Crystal  Symmetry  Theory  Overall share of the conduction edge's spins on one axis in HSE06 [%]  Excess of the least direct gap over the band gap with spin-orbit coupling in HSE06 [eV]  Valley splitting of the valence edge in HSE06 [meV]
Tl2HgSnS4 (thallium mercury tin sulfide)  I-42m, No. 121  HSE06 with spin-orbit coupling  50  0.00  0.000
Rb2Pb2O3 (rubidium lead oxide)  I213, No. 199  HSE06 with spin-orbit coupling  33  0.00  0.000
Cs4PbSbF3  P3m1, No. 156  HSE06 with spin-orbit coupling  50  0.00  0.000
Ag2PbSeI2  R3m, No. 160  HSE06 with spin-orbit coupling  50  0.03  0.000